DFT results

We ran PBEsol (partly with r²SCAN force constants) + T-matrix and Boltzmann transport on substitutional yttrium on the carbon site in 4H-silicon carbide (P63mc) (polytype 4H, site C(k), defect charge +2, unpaired electrons: 1, Y off-site after relaxation, defect density 1e20 cm^-3, scattering by free carriers excluded) (remark: the same calculation in r2SCAN missed its lab check on dopants that give free carriers; leaves out scattering by the defect's spin or reorientation; from a small supercell, whose images affect the defect strongly) and found that its mode-averaged phonon scattering rate at 2 THz due solely to defect-induced mass disorder is 0.76 ns⁻¹, its mode-averaged phonon scattering rate at 3 THz due solely to defect-induced mass disorder is 5.4 ns⁻¹, its mode-averaged phonon scattering rate at 4 THz due solely to defect-induced mass disorder is 32 ns⁻¹, its mode-averaged phonon scattering rate at 6 THz due solely to defect-induced mass disorder is 310 ns⁻¹, its mode-averaged phonon scattering rate at 8 THz due solely to defect-induced mass disorder is 79 ns⁻¹ and its mode-averaged phonon scattering rate at 12 THz due solely to defect-induced mass disorder is 71 ns⁻¹.